First-principles data

Formula & Method & Remark & Log10 of the high-pressure rate constant in s⁻¹ (200 °C) & Log10 of the high-pressure rate constant in s⁻¹ (300 °C) & Log10 of the high-pressure rate constant in s⁻¹ (400 °C) \\
\hline
gas-phase reaction GeEt2 → GeHEt + C2H4 & transition-state theory on r2SCAN-D4//PBE0-D3(BJ) & not checked against measurements; the saddle lies below the separated products & 4.3 & 6.7 & 8.4 \\
gas-phase reaction ReO3(OiPr) → ReO3(OH) + propene & transition-state theory on r2SCAN-D4//PBE0-D3(BJ) & not checked against measurements & -4.9 & -1.6 & 0.7 \\
gas-phase reaction WO2HI → WO2 + HI & transition-state theory on r2SCAN-D4//PBE0-D3(BJ) & not checked against measurements; the saddle lies below the separated products & -24.7 & -17.5 & -12.5 \\
gas-phase reaction InH2Me → InH + CH4 & transition-state theory on ωB97M(2)//PBE0-D3(BJ) & not checked against measurements & -13.8 & -9.0 & -5.6 \\
gas-phase reaction BiH2(OMe) → BiH3 + HCHO & transition-state theory on PBE0-D3(BJ) & not checked against measurements & -9.6 & -5.6 & -2.8 \\
the gas-phase reaction SiHMe(OEt)2 → SiMe(OEt) + EtOH & transition-state theory on PBE0-D3(BJ) & not checked against measurements & -21.6 & -15.5 & -11.2 \\
gas-phase reaction Ag(OtBu) → Ag(OH) + Me2C=CH2 & transition-state theory on ωB97M-V & not checked against measurements; the program warned about an electronic state & -11.5 & -7.1 & -4.0 \\
gas-phase reaction TeH(NEtMe) → Te + HNEtMe & transition-state theory on ωB97M(2)//PBE0-D3(BJ) & not checked against measurements; the products need a change of spin & -2.1 & 0.5 & 2.4 \\
gas-phase reaction BCl2(NHEt) → BHCl2 + HN=CHMe & transition-state theory on ωB97M-V//PBE0-D3(BJ) & not checked against measurements & -13.9 & -9.2 & -5.9 \\
gas-phase reaction Ta(OEt)5 → Ta(OH)(OEt)4 + C2H4 & transition-state theory on ωB97M-V//PBE0-D3(BJ) & not checked against measurements & -15.3 & -10.3 & -6.7 \\
gas-phase reaction Bi(NiPr2)3 → Bi(NHiPr)(NiPr2)2 + propene & transition-state theory on ωB97M-V//PBE0-D3(BJ) & not checked against measurements & -13.1 & -8.4 & -5.1 \\
the gas-phase reaction ZrCp2(NMe2)2 → ZrCp2H(NMe2) + MeN=CH2 & transition-state theory on CCSD(T)//PBE0-D3(BJ) & not checked against measurements & -9.4 & -5.5 & -2.7 \\
gas-phase reaction GeH3(NiPr2) → GeH2 + HNiPr2 & transition-state theory on ωB97M(2)//PBE0-D3(BJ) & not checked against measurements & -10.8 & -6.6 & -3.7 \\
the gas-phase reaction Al(NHtBu)3 → Al(NH2)(NHtBu)2 + Me2C=CH2 & transition-state theory on PBE0-D3(BJ) & not checked against measurements & -16.1 & -10.9 & -7.2 \\
the gas-phase reaction Ti(iBu)Cl3 → TiHCl3 + Me2C=CH2 & transition-state theory on CCSD(T)//PBE0-D3(BJ) & not checked against measurements; the saddle lies below the separated products & 0.2 & 2.5 & 4.1 \\
gas-phase reaction Cd(OEt)2 → Cd(OH)(OEt) + C2H4 & transition-state theory on CCSD(T)//PBE0-D3(BJ) & not checked against measurements & -13.2 & -8.4 & -5.1 \\
gas-phase reaction Ti(nPr)(NMe2)3 → TiH(NMe2)3 + propene & transition-state theory on r2SCAN-D4//PBE0-D3(BJ) & not checked against measurements & -2.9 & -0.1 & 1.9 \\
gas-phase reaction SeH(iBu) → SeH2 + Me2C=CH2 & transition-state theory on ωB97M(2)//PBE0-D3(BJ) & not checked against measurements & -16.5 & -11.2 & -7.3 \\
gas-phase reaction Sb(NMe2)3 → SbH(NMe2)2 + MeN=CH2 & transition-state theory on CCSD(T)//PBE0-D3(BJ) & not checked against measurements & -13.0 & -8.3 & -5.1 \\
the gas-phase reaction Ta(NtBu)(OiPr)3 → Ta(NtBu)(OH)(OiPr)2 + propene & transition-state theory on ωB97M-V//PBE0-D3(BJ) & not checked against measurements & -14.3 & -9.3 & -5.8 \\
gas-phase reaction In(NEtMe) → InH + MeN=CHMe & transition-state theory on ωB97M-V//PBE0-D3(BJ) & not checked against measurements; the saddle lies below the separated products & 0.2 & 2.5 & 4.2 \\
gas-phase reaction Zr(NiPr2)4 → Zr(NHiPr)(NiPr2)3 + propene & transition-state theory on r2SCAN-D4//PBE0-D3(BJ) & not checked against measurements & -15.8 & -10.7 & -7.2 \\
the gas-phase reaction InH2(NEt2) → InH2(NHEt) + C2H4 & transition-state theory on ωB97M-V//PBE0-D3(BJ) & not checked against measurements & -17.1 & -11.7 & -8.0 \\
gas-phase reaction SeH(NiPr2) → SeH(NHiPr) + propene & transition-state theory on ωB97M-V//PBE0-D3(BJ) & not checked against measurements & -17.0 & -11.7 & -7.9 \\
the gas-phase reaction Hf(iPr)(NMe2)3 → HfH(NMe2)3 + propene & transition-state theory on ωB97M-V//PBE0-D3(BJ) & not checked against measurements & -2.7 & 0.0 & 1.9 \\
gas-phase reaction ReO3Et → ReO3H + C2H4 & transition-state theory on CCSD(T)//PBE0-D3(BJ) & not checked against measurements & -15.7 & -10.8 & -7.3 \\
gas-phase reaction W(OiPr)6 → W(OH)(OiPr)5 + propene & transition-state theory on ωB97M(2)//PBE0-D3(BJ) & not checked against measurements & -11.3 & -6.8 & -3.6 \\
the gas-phase reaction TeHEt → Te + C2H6 & transition-state theory on PBE0-D3(BJ) & not checked against measurements; the products need a change of spin & -4.4 & -1.4 & 0.8 \\
gas-phase reaction InH2(NiPr2) → InH2(NHiPr) + propene & transition-state theory on ωB97M(2)//PBE0-D3(BJ) & not checked against measurements & -16.2 & -11.0 & -7.3 \\
gas-phase reaction TeH(NEt2) → TeH(NHEt) + C2H4 & transition-state theory on PBE0-D3(BJ) & not checked against measurements & -14.2 & -9.4 & -5.9 \\
gas-phase reaction As(NHtBu)3 → As(NH2)(NHtBu)2 + Me2C=CH2 & transition-state theory on r2SCAN-D4//PBE0-D3(BJ) & not checked against measurements & -16.2 & -11.0 & -7.3 \\
gas-phase reaction SnH3(NEt2) → SnH3(NHEt) + C2H4 & transition-state theory on CCSD(T)//PBE0-D3(BJ) & not checked against measurements & -15.5 & -10.5 & -6.9 \\